According to r2SCAN+rVV10, copper incorporated on the tungsten sublattice in 2H-tungsten disulfide [P6_3/mmc] has a Q_Bader(Cu), q = 0 of 0.68 e, a Q_Bader(Cu), q = -1 of 0.58 e and a Q_Bader(Cu), q = -2 of 0.58 e.

At the r2SCAN+rVV10 level, interstitial copper in 2H-molybdenum ditelluride [P6_3/mmc] shows a Q_Bader(Cu), q = +1 of 0.18 e.